Computed values

| Compound | Space group | Case | Functional | Remark | ω_max(Γ) [1/cm] |
|---|---|---|---|---|---|
| tetragonal ScCu4Al8 | I4/mmm, tetragonal | - | PET-MAD-S 1.6 (machine-learned potential) | without LO-TO splitting | 394 |
| tetragonal TiTaC2 | P4/mmm, tetragonal | - | MACE-MPA-0 (machine-learned potential) | without LO-TO splitting | 588 |
| orthorhombic TaWN2 | Pmm2, orthorhombic | +3% (010) biaxial strain | PET-OMat-S (machine-learned potential) | without LO-TO splitting | 539 |
| tetragonal CSi3 | P-4m2, tetragonal | under 9 GPa pressure | GFN1-xTB (tight binding) | without LO-TO splitting | 570 |
| trigonal MgSiSb2 | P3m1, trigonal | - | r²SCAN | without LO-TO splitting | 361 |
| Bi2S3 | - | 2D form, in-plane εxx = εyy = +1% | r²SCAN | without LO-TO splitting | 294 |
| orthorhombic BaYO3 | Imma, orthorhombic | - | AM05 | without LO-TO splitting | 624 |
| orthorhombic TiNbN2 | Imma, orthorhombic | - | MACE-MPA-0 (machine-learned potential) | without LO-TO splitting | 575 |